First-principles data

CdFe16Ge7O32 in Cm was studied in r2SCAN+U, where its heat of formation equals -1.69 eV/atom.

Within r²SCAN, aluminum rhodium fluoride (AlRhF$_{6}$) in Imma is found to have a bulk modulus B$_{0}$ of 60 GPa.

rock-salt TiC in Fm-3m was studied in r²SCAN, where its D$_{calc}$ equals 4.91 g cm⁻³, its decomposition energy (negative if stable) equals -47 meV atom⁻¹, its E$_{coh}$ equals 7.12 eV/atom and its density of states at the Fermi level equals 0.12 per eV per atom. When TiC (Fm-3m) is measured, the density is 4.938 g/cm³ (NaCl type, theoretical (from lattice)) and the cohesive energy is 7.1 eV per atom (cubic, atomization energy from thermochemical data at 298 K).

Within r²SCAN, LiYb$_{2}$YSeS$_{3}$ in Pnma is found to have a magnetic moment per atom of 0.00 Bohr magnetons per atom.